DFT results

With CCSD(T)//ωB97X-D3(BJ), we obtain for the gas-phase dissociation iPr-fmd → (CH3)2CHNCHN + iPr (parent molecule: the neutral radical of the N,N'-diisopropylformamidinato ligand) (remark: not checked against measurements) a bond dissociation energy at 0 K of 3.31 eV.
With r²SCAN, we obtain for an O atom (bonded to 2 In and 1 Zn; 2.64 Å from the defect) at interstitial H (charge -1; as H on metal; nearest metals In at 1.9 Å, In at 2.1 Å, In at 2.8 Å, In at 2.8 Å and Zn at 2.9 Å) in amorphous InGaZnO4 of low density (4.75 g/cm³) (remark: such values missed their lab check; a learned potential made the glass; the structure isn't a minimum in HSE06; usually not the lowest form at this charge) a quadrupole coupling C_Q of ¹⁷O of 4.77 MHz and a field-gradient asymmetry η of 0.20.
With ωB97M(2)//PBE0-D3(BJ), we obtain for the gas-phase reaction Zr(tBu)(OMe)3 → ZrH(OMe)3 + Me2C=CH2 (remark: not checked against measurements) a reaction enthalpy at 298 K of 93.1 kJ/mol.
With ωB97X-D3(BJ), we obtain for gaseous HfF3(NH2)⁺ (doublet, cation of: amidotrifluorohafnium) a Hirshfeld charge on the Hf atom of 1.21 e, a Hirshfeld charge on each F atom of -0.21 e, a Hirshfeld charge on the amido ligand of 0.43 e, a Hirshfeld spin population on the Hf atom of 0.04, a Hirshfeld spin population on each F atom of 0.01 and a Hirshfeld spin population on the amido ligand of 0.95.
With rev-vdW-DF2, we obtain for an ordered monolayer of the thiol C11H22S (R-SH → RS* + H*, R = undec-10-enyl, H* on a surface anion) on bare anatase TiO2(101) (3.45 molecules per nm², 2 per cell) (remark: not checked against measurements; protons moved, so the layer isn't quite the equation's product) a reaction energy per molecule (from the uncoated surface and the gas, negative if favourable) of -1.55 eV and a reaction energy per area (from the uncoated surface and the gas, negative if favourable) of -5.3 eV/nm².
Calculations on N vacancy close to the GaN(0001)/Al2O3 interface (d = 1.5 Å from interface 1 into GaN, (0001) Ga-face of GaN abutting Al2O3, NN: 4 Ga) with r²SCAN (remark: one site in one model; the defect moves or rebonds away from this site; includes a wider rearrangement of the stack; not converged with the cell's size; the same calculation in HSE06 missed its lab check) yield a transition level above valence band of GaN (+3/+1) of 0.87 eV.
Calculations on a Ga atom (bonded to 4 O; 3.43 Å from the defect) at an O vacancy (charge 0; the missing O was bonded to 1 In and 2 Ga; nearest metals Ga at 1.4 Å, Ga at 2.0 Å, In at 2.1 Å, Ga at 3.4 Å and Ga at 3.4 Å) in indium gallium oxide (amorphous, 1 In per 2 Ga) with HSE06 on r2SCAN geometries (remark: such values missed their lab check; a learned potential made the glass) yield a quadrupole coupling C_Q of ⁷¹Ga of -17.0 MHz.
With r2SCAN+rVV10, we obtain for layered hexagonal (held flat) AlN with Mg on 25% of the cation sites and Ti on 25% of the cation sites (stress-free, one quasi-random Al24Mg12Ti12N48 cell) (remark: not checked against measurements) a lattice constant a of 3.406 Å and a lattice constant c of 4.206 Å.
Calculations on one Ag atom on free-standing pristine monolayer 1H-MoS2, at 6% biaxial tension with HSE06+rVV10 on r2SCAN+rVV10 geometries (remark: not checked against measurements) yield a barrier to pass through the sheet from where it lands of 2.32 eV.
With r2SCAN+rVV10, we obtain for the reaction NH3(g) + H* → NH2* + H2(g) (exchange with a surface group; the molecule's H atom bonds to the surface group's H atom, and the rest of the molecule stays on the surface) at a surface Ga atom on otherwise bare GaN(11-20) (1.14 nm² slab cell) (remark: not checked against measurements; a higher saddle may lie on the way; the barrier may be largely the molecule's release from another site; the saddle covers only a later part of the step) an activation barrier (from the adsorbed state) of 1.72 eV, a transition-state energy (relative to the separated reactants) of -0.21 eV, a reverse barrier (from the adsorbed products) of 0.04 eV and an overall barrier (largest rise from any state to a later one, desorption included) of 1.76 eV.
Calculations on the V adatom on (101)-oriented D022 Al3V with an outermost layer of Al (unreconstructed surface, lowest-energy termination) with r²SCAN (remark: not checked against measurements; its lowest form is V on Al's site plus Al adatom; uses lower magnetic states in which it wasn't relaxed; this ideal face wouldn't be stable in equilibrium) yield an effective formation energy (against the bulk, stoichiometric crystal at 300 °C) of 0.25 eV.
Calculations on an individual Ru atom on the (110) surface of Mo with r2SCAN+rVV10 yield a distance to the nearest Mo atom (at the easiest hop's saddle) of 2.32 Å, a height above the clean surface's outermost atom (at the easiest hop's saddle) of 1.80 Å, a Bader charge (at the easiest hop's saddle) of -0.56 e and a magnitude of its Hirshfeld spin moment (at the easiest hop's saddle) of 0.38 μB.
With ωB97M-V//ωB97X-D3(BJ), we obtain for the gas-phase insertion WH2Cp2 + SiH2 → WH(SiH3)Cp2 (remark: this method missed its lab check on activation energies) an activation enthalpy at 298 K (from separated reactants, singlet path) of -62.1 kJ/mol.
Calculations on Ru-site Si at the commensurate RuAl(110)/TiN(111) heterointerface, Ti-terminated on the TiN side (solute coverage 1 atom per 1.64 nm², 13:21 coincidence cell, 11.3° rotation, TiN strained 1.7% and -1.2%) with r²SCAN (remark: not checked against measurements; an idealized interface, with no sites tried inside the TiN) yield a segregation energy from a substitutional site in bulk RuAl (negative if bound) (most stable site) of -0.43 eV.
With HSE06, we obtain for a Si vacancy near the Si3N4/Si(001) interface (depth 9.3 Å in Si (interface 2), site coordinated by 4 Si) (remark: one site in one model; a nearby site is lower; a lower state of another sort isn't counted; this method missed its lab check) a transition level above valence band of amorphous Si3N4 (+1/0) of 1.50 eV and a transition level below conduction band of amorphous Si3N4 (+1/0) of 2.95 eV.
With BEEF-vdW on rescaled rev-vdW-DF2 geometries, we obtain for the I_Si defect 0.6 Å beneath the Co/Si-terminated (100) surface of CoSi (I moves off-site on relaxation) (remark: the same calculation in rev-vdW-DF2 missed its lab check on pure metals; the clean slab may be magnetic) a substitution energy (I taken from gaseous HI minus ½ H2, Si returned to solid Si) of 0.61 eV.
With r²SCAN, we obtain for oxygen interstitial in an ruthenium(0001)/amorphous HfO2/ruthenium(0001) stack (at interface 2, 1.5 Å away from the last atomic plane of the electrode, 10.5×10¹³ cm⁻²) (remark: one site in one model; only its sign was checked against measurements) a shift of the electron barrier (positive if the effective work function rises) of 0.05 eV.
Calculations on the Tc interstitial (Tc_{i}) in Si (silicon) (charge -1, spin 1, about Td symmetry, nucleus: Si with 4 Si at 2.31 to 2.38 Å and 1 Tc at 2.46 Å, 2.46 Å from the atom with the most spin, mean of 4 alike) with PBEsol on HSE06 geometries (remark: sensitive to the k-mesh) yield a net spin on the atom (in its Voronoi cell) of 0.124 electrons.
With r2SCAN+rVV10, we obtain for a regular In-O bond near the boundary between an amorphous SiO2 layer and its amorphous InGaZnO4 underlayer (model 2) (0.2 Å into the amorphous SiO2 from interface 2, total charge 0, reaction: In-O + H2O → In-OH + H-O) (remark: one path at one site in one model; the bonds that change differ from those named; not checked against measurements) a reverse barrier of 0.55 eV.
Calculations on the reaction CH3CH2CH2CH* → CH3CH2CH2C* + H* on Al-terminated θ-CuAl2(001) with harmonic transition-state theory on RPBE//rev-vdW-DF2 (remark: the surface itself rearranges) yield a log10 of the forward rate constant in s⁻¹ (200 °C) of -0.4, a log10 of the forward rate constant in s⁻¹ (300 °C) of 2.1, a log10 of the forward rate constant in s⁻¹ (400 °C) of 3.8 and a log10 of the backward rate constant in s⁻¹ (300 °C, per site at unit coverages) of 4.4.
With binary-encounter-Bethe (BEB) theory on Hartree-Fock orbitals with an ωB97M-V threshold, we obtain for gaseous Ru(CO)3(py) (name: tricarbonyl(pyridine)ruthenium) (remark: not checked against measurements; Hartree-Fock's electronic state may differ from DFT's) a peak total electron-impact ionization cross section of 25.1 Å² and an electron energy at the peak of the ionization cross section of 84 eV.
Calculations on the second transition state in the aqueous cleavage of the Si-C bond of SiF3-CH3 (a cluster model of a low-k organosilicate) by acid hydrolysis with H3O⁺ (3 further explicit waters, etchant at 1 mol/L, associative path; at this point: Si-O forms and H transfer) with ωB97M-V/SMD//B3LYP-D4 yield a Si-C Wiberg bond order (bond to the leaving group) of 0.81, an intrinsic atomic orbital charge on the central Si of 1.90 e, an intrinsic atomic orbital charge on the leaving C of -0.92 e and a Si-O Wiberg bond order (forming bond) of 0.09.
With r2SCAN-D4//ωB97X-D3(BJ), we obtain for gaseous AlH3(NH3) (name: amminetrihydridoaluminium) (remark: not checked against measurements) a vertical ionization energy of 9.66 eV and an adiabatic ionization energy of 8.68 eV.
Calculations on the Σ5 (210)[001] symmetric tilt grain boundary in CsCl-type NiAl with RPBE (remark: not checked against measurements) yield a grain boundary energy of 0.974 J/m².